{"formula": "the reaction Ti(NH)I3* → Ti(NH)I2* + I* on N/Ti-terminated TiN(100)", "xc": "RPBE//rev-vdW-DF2", "remark": "this method puts whole depositions too far uphill", "reaction energy with each species adsorbed separately [eV]": 0.03}
{"formula": "an isolated pair of neutral Mg and Rb atoms", "case": "lowest electronic state found, relative to the separate atoms", "xc": "scalar-relativistic ωB97M-V", "remark": "not checked against measurements", "pair potential V(r) at r = 0.2 Å [eV]": 8467.7, "pair potential V(r) at r = 0.25 Å [eV]": 5300.4, "pair potential V(r) at r = 0.3 Å [eV]": 3463.8, "pair potential V(r) at r = 0.35 Å [eV]": 2361.6, "pair potential V(r) at r = 0.4 Å [eV]": 1679.0, "pair potential V(r) at r = 0.45 Å [eV]": 1238.5}
{"formula": "dissociation of adsorbed Al(CH₃)Cl₂ into adsorbed Al(CH₃)Cl and Cl on Rh(111)", "xc": "harmonic transition-state theory on r²SCAN+rVV10//rev-vdW-DF2", "remark": "the same calculation in rev-vdW-DF2 missed its lab check on barriers; the slab's lower magnetic state isn't used", "log10(k_1/s⁻¹), forward step, T = 200 °C": 11.9, "log10(k_1/s⁻¹), forward step, T = 300 °C": 12.0, "log10(k_1/s⁻¹), forward step, T = 400 °C": 12.1, "log10(k_rev/s⁻¹) at 300 °C, per site at unit coverages": 9.9, "log10 of the reactive sticking probability at 300 °C": 0.0}
{"formula": "amorphous indium zinc oxide with an atomic In:Zn ratio of 1:2", "case": "O atom (bonded to 3 In and 1 Zn; 2.84 Å from the defect) at interstitial H (charge -1; as H on metal; nearest metals In at 1.9 Å, In at 1.9 Å, In at 3.1 Å, Zn at 3.1 Å and Zn at 3.2 Å)", "xc": "HSE06 on r²SCAN geometries", "remark": "such values missed their lab check; a learned potential made the glass; usually not the lowest form at this charge", "¹⁷O C_Q [MHz]": -2.86}
{"formula": "Si-terminated bare CoSi₂(111) surface (outermost trilayer Si-Co-Si)", "case": "surface Co atom (bonded to H and 7 Si; 0.6 Å below the adsorbate-free surface's top heavy atom) beside reacted AlH3(NMe3) (split into C3H11AlN (on Co and Si) and H (on Co)), surface concentration Γ = 0.91 nm⁻²", "xc": "PBEsol ΔSCF on r²SCAN+rVV10 geometries", "remark": "its lab check passed, but had no case like this; other products may be lower", "XPS chemical shift of Co 2p3/2 from the substrate component [eV]": -0.06}
{"formula": "NH₂/NH-terminated amorphous Si₃N₄ (4.3 NH₂/nm², 4.3 NH/nm²)", "case": "reaction N-H* + Ti(NMe2)4 → N-Ti(NMe2)3* + HNMe2 (Ti(NMe2)4 = tetrakis(dimethylamido)titanium) at a full inhibitor layer of acetic acid (bound by AcOH + NH2* → C2H3O2* + NH3; 4.3 per nm²), 1.16 nm² periodic slab, gas held at 10 Pa", "xc": "transition-state theory on optB88-vdW//r²SCAN+rVV10", "remark": "not checked against measurements; its edge-sharing tetrahedra may be unusually reactive; one patch of a glass that a learned potential made; the slab has a lower form; with estimated vibrations", "log₁₀ of the net reaction rate per surface site (s⁻¹) at 150 °C, side reactions ignored": -10.4, "log₁₀ of the net reaction rate per surface site (s⁻¹) at 250 °C, side reactions ignored": -9.3, "log₁₀ of the net reaction rate per surface site (s⁻¹) at 350 °C, side reactions ignored": -8.5}
{"formula": "Ru(101̄5) with adsorbed CO", "xc": "detailed balance with unit sticking on r²SCAN+rVV10//rev-vdW-DF2", "remark": "the same calculation in rev-vdW-DF2 missed its lab check on binding energies", "log10 k_des (s⁻¹) at 200 °C": -8.5, "log10 k_des (s⁻¹) at 300 °C": -4.1, "log10 k_des (s⁻¹) at 400 °C": -1.1}
{"formula": "B- and P-doped silica glass with B:P:Si = 3:2:14 (simulated as Si₂₈B₆P₄O₇₅)", "case": "reaction Si-O + H2 → Si-H + H-O of one molecule with one Si-O bond, reacted configuration for one typical 1.62 Å bond, starting first shell of attacked Si: 4 O, of departing O: 2 Si, starting angle at O 143°", "xc": "r²SCAN+rVV10", "remark": "the glass is a bond-switching model", "Si–O distance for the scissile bond (attacked to departing atom) [angstrom]": 3.38, "Si–H attack distance (target atom to the attacking atom of the molecule) [angstrom]": 1.45, "r(attacking H···transferred H) [angstrom]": 2.39, "distance between the leaving-group oxygen and the transferring hydrogen [angstrom]": 0.97}
{"formula": "Sc/V co-doped tetragonal ZrO₂ (P42/nmc) with 6.25% Sc and 6.25% V on the cation sites", "case": "unstressed, disorder represented by a single Zr₂₈Sc₂V₂O₆₄ quasirandom cell", "xc": "r²SCAN+rVV10", "effective coordination of O atoms": 3.0, "mean bond distance of O to its bonded neighbours [angstrom]": 2.093}
{"formula": "amorphous Al₂O₃ surface with an OH density of 7.2 nm⁻²", "case": "Mo(CO)6 adsorbed on a full inhibitor layer of (dimethylamino)dimethyl(octyl)silane (bound by SiMe2(nOct)(NMe2) + H* → SiC10H23* + C2H7N; 2.7 per nm²), 1.11 nm² surface unit cell", "xc": "HSE06-D3(BJ)//r²SCAN+rVV10", "remark": "not checked against measurements; one patch of a glass that a learned potential made; the slab has a lower form", "molecular adsorption energy (negative if bound) [eV]": -0.83}
{"formula": "Bi₂PdO₄", "sg": "I4cm, no. 108", "case": "cell and coordinates from the r²SCAN meta-GGA", "xc": "r²SCAN + Boltzmann transport with a constant mean free path", "remark": "this method missed its lab check; it has a gap, or nearly one, in some functional, so may be no metal", "apparent carrier density 1/(e·abs(⟨R_H⟩)) at 295 K [×10²² cm⁻³]": 0.529, "μ_Hall/ℓ (T = 295 K, MFP ℓ in nm) [cm²/(V s)]": 1.68}
{"formula": "hydroxylated anatase TiO₂(001) with 4.7 × 10¹⁴ terminal OH cm⁻² and 3.1 × 10¹⁴ adsorbed HF cm⁻²", "case": "removal of one surface atom as H2O(g), surface unit cell of 1.28 nm²", "xc": "rev-vdW-DF2//r²SCAN+rVV10", "remark": "not checked against measurements; an upper bound", "lowest removal energy found among the sites, with any ligands supplied by the surface [eV]": 0.78}
{"formula": "the aqueous cleavage of the Ge-H bond of GeH(GeH3)2-H (a cluster model of germanium) by water", "case": "3 further explicit waters, in pure water, direct path with no adduct", "xc": "LC-ωPBE-D3(BJ)/SMD//B3LYP-D4", "remark": "this method missed its lab check; the change with temperature is unreliable; ωB97M-V's barriers for Ge and SiGe are far above those from measured etch rates", "log10 of the Eyring rate constant per bond (s⁻¹) in pure water at 80 °C": -16.6, "log10 of the Eyring rate constant per bond (s⁻¹) in pure water at 160 °C": -12.7}
{"formula": "bare (101̄0) surface of AlN", "case": "etch step Br2(g) → Br (on 1 Al and 1 N) + Br (on 1 Al) (Br2 breaking its Br-Br bond), 0.93 nm² supercell", "xc": "rev-vdW-DF2//r²SCAN+rVV10", "remark": "not checked against measurements; a lower path may exist", "ΔE‡ relative to the adsorbed reactants [eV]": 0.09, "transition-state energy minus the sum of the isolated reactant energies [eV]": -1.49, "ΔE‡_rev [eV]": 1.00}
{"formula": "bare Cu(111)", "case": "reaction Ru(EtCp)2 → C14H17Ru* + H* (by C-H scission; Ru(EtCp)2 = bis(ethylcyclopentadienyl)ruthenium) at a full inhibitor layer of trichloro(propyl)silane (bound by Si(nPr)Cl3 → SiC3H7Cl2* + Cl*; 2.0 per nm²), less one molecule per cell,, 1.48 nm² cell", "xc": "r²SCAN+rVV10", "remark": "an unconfirmed saddle; the inhibitors move aside, over an unknown barrier", "reacting C-H distance at the transition state [angstrom]": 1.66, "reacting H-Cu distance at the transition state [angstrom]": 1.63, "reacting C-Cu distance at the transition state [angstrom]": 2.00}
{"formula": "elementary step MoOCl₄* + SiH₃* → MoOCl₃* + SiH₃Cl* on Si-terminated Mo₅Si₃(110)", "xc": "harmonic transition-state theory on RPBE//rev-vdW-DF2", "remark": "further bonds break past the saddle", "log10 of the site-normalized forward rate constant in s⁻¹ at unit coverages, 200 °C": -4.3, "log10 of the site-normalized forward rate constant in s⁻¹ at unit coverages, 300 °C": -1.2, "log10 of the site-normalized forward rate constant in s⁻¹ at unit coverages, 400 °C": 1.0}
{"formula": "amorphous In-Ga-Zn oxide (In:Ga:Zn = 4:2:3)", "case": "Zn atom (bonded to 4 O; 3.08 Å from the defect) at an O vacancy holding two H (charge 0; as two H on metals; the missing O was bonded to 3 In; nearest metals In at 2.0 Å, In at 2.2 Å, In at 2.3 Å, Ga at 3.0 Å and Zn at 3.1 Å)", "xc": "r2SCAN meta-GGA", "remark": "not checked against measurements; a learned potential made the glass; with the core hole its sign may differ", "initial-state chemical shift of the Zn 1s binding energy from its mean in the defect-free film [eV]": -0.05, "initial-state chemical shift of the Zn 1s XPS binding energy from the same atom's defect-free value [eV]": 0.14}
{"formula": "rearranged bare (010)-oriented beta-Ga₂O₃ surface that has adsorbed 10.2 × 10¹⁴ HF molecules/cm²", "case": "surface unit cell of 1.37 nm²", "xc": "r²SCAN+rVV10", "remark": "a rebuilt layer, which a real surface needn't reach", "Q_Bader (mean, before modification) of surface O that ends up bonded to 1 added H [e]": -1.29, "final-state mean Bader charge of surface oxygen bonded to 1 added H [e]": -1.29, "⟨d(O–Ga)⟩ of the intact back bonds before modification for surface O bonded to 1 of the added H atoms [angstrom]": 1.889, "mean bond distance from surface O carrying 1 added H to its back-bonded Ga neighbors, intact bonds, after modification [angstrom]": 1.912}
{"formula": "the product complex of the gas-phase silylation Mo((CH3)3CN)2(N(CH3)2)2 + SiH4 → Mo((CH3)3CN)2(N(CH3)2)(SiH3) + HN(CH3)2", "case": "singlet", "xc": "ωB97M-V//ωB97X-D3(BJ)", "remark": "not checked against measurements", "enthalpy change from the free reactants at 298 K [kJ/mol]": -11.6}
{"formula": "gaseous VOF⁻", "case": "quartet, anion of: fluorooxovanadium", "xc": "ωB97X-D3(BJ)", "energy of zero-point vibrations [eV]": 0.102}
{"formula": "amorphous In-Ga-Zn-O (In:Ga:Zn = 1:3:2)", "case": "Ga atom (bonded to 4 O; 2.86 Å from the defect) at interstitial H (charge -1; as H on metal; nearest metals In at 1.7 Å, Zn at 1.9 Å, Ga at 2.3 Å, Ga at 2.9 Å and In at 3.3 Å)", "xc": "HSE06 on r²SCAN geometries", "remark": "such values missed their lab check; a learned potential made the glass; usually not the lowest form at this charge", "nuclear quadrupole coupling constant C_Q of ⁷¹Ga [MHz]": 14.0}
{"formula": "free pair of neutral aluminum and indium atoms", "case": "lowest electronic state found, relative to the separated-atom limit", "xc": "scalar-relativistic LDA", "remark": "not checked against measurements", "pair potential V(r) at r = 1.8 Å [eV]": 2.827, "pair potential V(r) at r = 2 Å [eV]": 0.080, "pair potential V(r) at r = 2.2 Å [eV]": -1.213, "pair potential V(r) at r = 2.4 Å [eV]": -1.720}
{"formula": "free-standing monolayer 1H-MoSe2 with one Se vacancy in the upper face", "case": "80 atoms per periodic cell of the layer", "xc": "HSE06+rVV10 on r²SCAN+rVV10 geometries", "highest filled level relative to the vacuum (upper face) [eV]": -5.84, "lowest empty level relative to the vacuum (upper face) [eV]": -4.23}
{"formula": "process e⁻ + Cu(CO)₃ → Cu(CO)₂⁻ + CO (DEA, gas phase)", "xc": "r²SCAN-D4//ωB97X-D3(BJ)", "remark": "not checked against measurements", "thermodynamic threshold (T = 0 K) [eV]": 0.06}
{"formula": "transition state of the gas-phase oxidative addition NbCp(CO)3 + NH3 → NbH(NH2)Cp(CO)3", "case": "reaction path with spin multiplicity 1", "xc": "ωB97X-D3(BJ)", "r_N–H (breaking bond) [angstrom]": 1.62, "Mayer bond index of the breaking N···H bond": 0.27, "d(Nb–N) of the forming bond [angstrom]": 2.21, "BO_Mayer(Nb–N) of the forming bond": 0.72, "d(Nb–H) of the forming bond [angstrom]": 1.81, "BO_Mayer(Nb–H) of the forming bond": 0.53}
{"formula": "bare Cu(111) surface against a hydroxylated ZrO₂(1̄11) surface of the monoclinic phase, with 4.5 bridging OH per nm²", "case": "initial uptake of HfCl4 with no inhibitor, precursor pressure of 10 Pa", "xc": "transition-state theory on r²SCAN+rVV10 (no better than guessing on published processes)", "remark": "this method missed its lab check on sticking probabilities; first steps on ideal surfaces, not a film's selectivity; the limits are for a further step that takes 1 s or no time; this approach missed its lab check on selectivity; uptake on ZrO2 may be too high", "lower limit of log10 of the uptake-rate ratio Cu(111)/ZrO₂ at 150 °C": -3.0, "lower limit of log10 of the uptake-rate ratio Cu(111)/ZrO₂ at 250 °C": -5.5, "lower limit of log10 of the uptake-rate ratio Cu(111)/ZrO₂ at 350 °C": -7.2, "upper estimate of log10 of the uptake rate on Cu(111) relative to ZrO₂ at 150 °C": 0.0, "upper estimate of log10 of the uptake rate on Cu(111) relative to ZrO₂ at 250 °C": 0.0, "upper estimate of log10 of the uptake rate on Cu(111) relative to ZrO₂ at 350 °C": 0.0}
{"formula": "180° domain wall on (100) in ferroelectric orthorhombic Pca2_1 HfO₂ with Y substituted for Hf at the wall", "case": "tetragonal order retained and polar layers in registry across the DW, defect charge -1, site (0, 0, 0) of the nonpolar reference cell, 1 defect/51 Å² of DW", "xc": "HSE06 on r²SCAN+rVV10 geometries", "remark": "not checked against measurements; the fixed cell favours places midway through a step; uncorrected for its images' field, which can attract the wall", "trapping energy of the defect at the domain wall, positive if attractive [eV]": 0.073}
{"formula": "interstitial H₂ in a-InGaZnO with In:Ga:Zn = 5:1:3", "xc": "HSE06 (relaxed in HSE06)", "remark": "a learned potential made the glass; not checked against measurements", "SD across sites bordering voids of the minimum one-step dissociation barrier of H₂ to M–H and OH (charge state 0) [eV]": 0.17, "standard deviation across sites next to voids of the minimum single-jump diffusion barrier of H₂ (q = 0) [eV]": 0.64}
{"formula": "clean InP(110) surface", "case": "reaction Zn (adatom) + In (top layer) → Zn (top layer) + In (adatom) (an adatom's exchange into the top layer), surface cell area 1.47 nm²", "xc": "r²SCAN+rVV10", "zero-point energy difference between transition state and initial state [eV]": -0.02, "change in zero-point energy on reaction [eV]": -0.01}
{"formula": "MgO", "sg": "Fm-3m", "case": "Re on Mg's site", "xc": "HSE06 hybrid DFT", "remark": "the carriers may be the host's own; a charge may not be stable", "maximum stable charge state, q_max [e]": 4}
{"formula": "gas-phase dissociative electron attachment e⁻ + Mo(MeCp)(CO)(NO) → Mo(CO)(NO)⁻ + MeCp", "xc": "B2GP-PLYP-D3(BJ)//ωB97X-D3(BJ)", "remark": "not checked against measurements", "thermodynamic threshold (T = 0 K) [eV]": 3.70}
{"formula": "surface-bound SiClI on silicon-terminated TaSi₂(101̄2)", "xc": "r²SCAN+rVV10//rev-vdW-DF2", "remark": "the same calculation in rev-vdW-DF2 missed its lab check; some starts fell apart, so it may be short-lived", "ΔE_form (ref. HCl(g), SiH₄(g), HI(g), H₂(g)) [eV]": -2.30}